{"formula": "monoclinic yttrium gold telluride (YAuTe2)", "sg": "Cm", "xc": "r2SCAN+rVV10", "field gradient Vzz (Au) [×10²¹ V/m²]": 30.8, "field gradient's asymmetry (Au)": 0.15, "quadrupole coupling size (Au) [MHz]": 408, "highest NQR line (Au) [MHz]": 205}
{"formula": "tetragonal MgIr2Ga2 intermetallic", "sg": "P4/mbm", "xc": "r2SCAN", "field gradient Vzz (Ir) [×10²¹ V/m²]": 15.4, "field gradient's asymmetry (Ir)": 0.86}
{"formula": "orthorhombic NbCoNiPt intermetallic", "sg": "Pmmm", "xc": "r2SCAN", "field gradient Vzz (Pt) [×10²¹ V/m²]": 3.38, "field gradient's asymmetry (Pt)": 0.01}
{"formula": "tetragonal Ba2CaPt2 intermetallic", "sg": "P4/mbm", "xc": "r2SCAN", "field gradient Vzz (Pt) [×10²¹ V/m²]": -7.44, "field gradient's asymmetry (Pt)": 0.73}
{"formula": "monoclinic CaAg2Au intermetallic", "sg": "P21/c", "xc": "r2SCAN", "field gradient Vzz (Au) [×10²¹ V/m²]": -16.9, "field gradient's asymmetry (Au)": 0.59}
{"formula": "hexagonal Al3AuHf3NiRh", "sg": "P-6", "xc": "r2SCAN", "field gradient Vzz (Au) [×10²¹ V/m²]": 21.8, "field gradient's asymmetry (Au)": 0.00}
{"formula": "tetragonal RhPtGaAl intermetallic", "sg": "P4mm", "xc": "r2SCAN", "field gradient Vzz (Pt) [×10²¹ V/m²]": -11.3, "field gradient's asymmetry (Pt)": 0.00}
{"formula": "tetragonal IrPd2Pt intermetallic", "sg": "P4mm", "xc": "r2SCAN", "field gradient Vzz (Ir) [×10²¹ V/m²]": 0.77, "field gradient's asymmetry (Ir)": 0.00, "quadrupole coupling size (Ir) [MHz]": 15.3, "highest NQR line (Ir) [MHz]": 7.64, "field gradient Vzz (Pt) [×10²¹ V/m²]": -0.57, "field gradient's asymmetry (Pt)": 0.00}
{"formula": "V2Rh6Ir", "sg": "C2/m", "xc": "r2SCAN", "field gradient Vzz (Ir) [×10²¹ V/m²]": -10.2, "field gradient's asymmetry (Ir)": 0.14}
{"formula": "monoclinic lithium bismuth tin selenide (LiBiSn2Se4)", "sg": "P2/m", "xc": "r2SCAN+rVV10", "field gradient Vzz (Li) [×10²¹ V/m²]": 0.00, "field gradient Vzz (Bi) [×10²¹ V/m²]": -11.9, "field gradient's asymmetry (Bi)": 0.02, "quadrupole coupling size (Bi) [MHz]": 122, "highest NQR line (Bi) [MHz]": 20.3}
{"formula": "orthorhombic tungsten iridium boride (W2IrB2)", "sg": "Immm", "xc": "r2SCAN", "field gradient Vzz (W) [×10²¹ V/m²]": 1.88, "field gradient's asymmetry (W)": 0.99, "field gradient Vzz (Ir) [×10²¹ V/m²]": 3.14, "field gradient's asymmetry (Ir)": 0.53, "quadrupole coupling size (Ir) [MHz]": 62.0, "highest NQR line (Ir) [MHz]": 32.4}
{"formula": "tetragonal LiPaIr intermetallic", "sg": "P4/nmm", "xc": "r2SCAN", "field gradient Vzz (Ir) [×10²¹ V/m²]": -52.9, "field gradient's asymmetry (Ir)": 0.00, "quadrupole coupling size (Ir) [MHz]": 1044, "highest NQR line (Ir) [MHz]": 522}